Simulation summary

DD-r²SCAN predicts that a Na dopant on a Hf site in monoclinic HfO<sub>2</sub> (net magnetization 1 μB (q = 0), 0 μB (q = -1), metastable geometry for q = -1) (remark: the host also self-traps holes; such values missed their lab check) has a vertical PL energy, valence band hole captured by the defect at q = -1 of 0.45 eV and a vertical absorption energy for exciting a valence band electron to the defect at charge 0 of 3.78 eV.